[PET-OMat-S (machine-learned potential)] Hf₄NiAl [P4/mcc, #124], (1 0 1) slab, d_slab = 4.1 Å: surface energy γ = 1.76 J/m^2
[TM] SrPt₂InSb [P2₁/m, #11], (0 1 0) slab, d_slab = 9.0 Å (remark: doubtful: it includes the strain energy of another functional's geometry): surface energy γ = 0.99 J/m^2
[r2SCAN meta-GGA] HfTi₃Bi₂P₂ [P3m1, #156], (112̄0) slab, d_slab = 9.2 Å: surface energy γ = 1.46 J/m^2
[WC] W4Ni3 [Cm], (010) surface, 6.6 Å film (remark: doubtful: it includes the strain energy of another functional's geometry): surface energy γ = 3.23 J/m^2